DFT results

rutile SnO2 [P42/mnm], Ti on Sn's site, charge 0, atom: Sn with 6 O at 2.05 to 2.09 Å, 3.2 Å from the defect by HSE06 ΔSCF on r²SCAN geometries (remark: such values missed their lab check, which had only other elements) → core-level Sn 3d binding-energy shift (relative to the perfect crystal) 0.04 eV
alpha-quartz SiO2 [P3221], Sn on Si's site next to interstitial Li, charge +1, atom: Sn with 4 O at 1.89 to 1.96 Å, part of the defect by PBEsol ΔSCF on r²SCAN geometries (remark: such values missed their lab check, which had only other elements) → core-level Sn 3d binding-energy shift (relative to Sn on Si's site at charge 0) 1.18 eV
hexagonal gallium mononitride, (V_N–Sn_Ga) defect complex, charge +2, atom: Sn with 3 N at 2.10 to 2.11 Å, part of the defect by PBEsol ΔSCF on r²SCAN geometries (remark: such values missed their lab check, which had only other elements) → core-level Sn 3d binding-energy shift (relative to Sn on Ga's site at charge +1) -0.02 eV
indium gallium zinc oxide [No. 10], (V_Ga–Sn_In) defect complex, Ga and Zn ordered in rows, charge -2, on the In site with 6 O at 2.17 to 2.23 Å, atom: Sn with 6 O at 2.03 to 2.16 Å, part of the defect by r²SCAN ΔSCF (remark: such values missed their lab check, which had only other elements) → core-level Sn 3d binding-energy shift (relative to Sn on Ga's site at charge +1) -1.22 eV, initial-state part of the Sn 3d shift (relative to Sn on Ga's site at charge +1) -1.19 eV, final-state (screening) part of the Sn 3d shift (relative to Sn on Ga's site at charge +1) -0.03 eV
rock-salt magnesium monoxide, Sn_Mg, charge 0, atom: Sn with 6 O at 2.30 to 2.31 Å, part of the defect by HSE06 ΔSCF on r²SCAN geometries (remark: such values missed their lab check, which had only other elements) → core-level Sn 3d binding-energy shift (relative to Sn on Mg's site at charge +2) -2.70 eV
tetragonal tin(II) oxide, In_Sn, charge -1, atom: Sn with 4 O at 2.18 to 2.26 Å, 3.6 Å from the defect by PBEsol ΔSCF on r²SCAN geometries (remark: such values missed their lab check, which had only other elements) → core-level Sn 3d binding-energy shift (relative to the perfect crystal) -0.25 eV
diamond cubic elemental silicon, (Sn_Si–Se_Si) defect complex, charge +2, atom: Sn with 3 Si at 2.53 Å and 1 Se at 2.74 Å, part of the defect by r²SCAN ΔSCF (remark: such values missed their lab check, which had only other elements; one k-point can split like atoms by about 0.3 eV) → core-level Sn 3d binding-energy shift (relative to Sn on Si's site at charge 0) 1.30 eV, initial-state part of the Sn 3d shift (relative to Sn on Si's site at charge 0) 1.27 eV, final-state (screening) part of the Sn 3d shift (relative to Sn on Si's site at charge 0) 0.03 eV
a-Al2O3-coated SnO(001), Sn atom (bonded to 4 O at 2.07 to 2.15 Å and 1 Al at 2.66 Å; 2.0 Å into the SnO from the interface) in a stack by HSE06 ΔSCF on HSE06+D3(BJ) geometries (remark: atoms' shifts narrowly missed their lab check; one small model of the interface) → core-level Sn 3d binding-energy shift (relative to the mean line inside the SnO) 0.59 eV
diamond-cubic germanium [No. 227], (H_i–Sn_Ge) defect complex, at the measured lattice, charge -1, atom: Sn with 4 Ge at 2.61 to 2.81 Å, part of the defect by r²SCAN ΔSCF (remark: such values missed their lab check, which had only other elements; one k-point can split like atoms by about 0.3 eV) → core-level Sn 3d binding-energy shift (relative to Sn on Ge's site at charge 0) -0.70 eV, initial-state part of the Sn 3d shift (relative to Sn on Ge's site at charge 0) -0.61 eV, final-state (screening) part of the Sn 3d shift (relative to Sn on Ge's site at charge 0) -0.09 eV
monoclinic hafnium(IV) oxide, (Sn_Hf–Mg_Hf) defect complex, charge 0, atom: Sn with 6 O at 2.02 to 2.22 Å, part of the defect by HSE06 ΔSCF on r²SCAN geometries (remark: such values missed their lab check, which had only other elements) → core-level Sn 3d binding-energy shift (relative to Sn on Hf's site at charge 0) 0.25 eV
zinc-blende Si0.5Ge0.5 [No. 216], (H_i–Sn_Ge) defect complex, an ordered alloy, charge -1, atom: Sn with 4 Si at 2.56 to 2.72 Å, part of the defect by PBEsol ΔSCF on r²SCAN geometries (remark: such values missed their lab check, which had only other elements; the reference defect: metastable, as the same atoms form a lower defect; one k-point can split like atoms by about 0.3 eV) → core-level Sn 3d binding-energy shift (relative to Sn on Ge's site at charge 0) -0.64 eV
C [Fd-3m], Sn on C's site next to a vacancy of C, charge -2, atom: Sn with 14 C at 2.08 to 2.70 Å, part of the defect by r²SCAN ΔSCF (remark: such values missed their lab check, which had only other elements) → core-level Sn 3d binding-energy shift (relative to Sn on C's site at charge 0) -2.65 eV, initial-state part of the Sn 3d shift (relative to Sn on C's site at charge 0) -2.81 eV, final-state (screening) part of the Sn 3d shift (relative to Sn on C's site at charge 0) 0.16 eV
wurtzite ZnO [P63mc], Al on Zn's site next to Sn on Zn's site, charge +1, atom: Sn with 4 O at 2.11 to 2.39 Å, part of the defect by HSE06 ΔSCF on r²SCAN geometries (remark: such values missed their lab check, which had only other elements) → core-level Sn 3d binding-energy shift (relative to Sn on Zn's site at charge +2) -2.20 eV
amorphous SiO2 on rutile SnO2(101), Sn atom (bonded to 6 O at 1.98 to 2.12 Å; 1.3 Å into the rutile SnO2 from the interface) in a stack by HSE06 ΔSCF (remark: atoms' shifts narrowly missed their lab check; one small model of the interface) → core-level Sn 3d binding-energy shift (relative to the mean line inside the rutile SnO2) 0.36 eV
bixbyite diindium trioxide, (V_In–Sn_In) defect complex, charge -2, on the In site with 6 O at 2.18 Å and the In site with 6 O at 2.13 to 2.23 Å, atom: Sn with 6 O at 2.01 to 2.20 Å, part of the defect by r²SCAN ΔSCF (remark: such values missed their lab check, which had only other elements) → core-level Sn 3d binding-energy shift (relative to Sn on In's site at charge +1) -1.15 eV, initial-state part of the Sn 3d shift (relative to Sn on In's site at charge +1) -1.14 eV, final-state (screening) part of the Sn 3d shift (relative to Sn on In's site at charge +1) -0.01 eV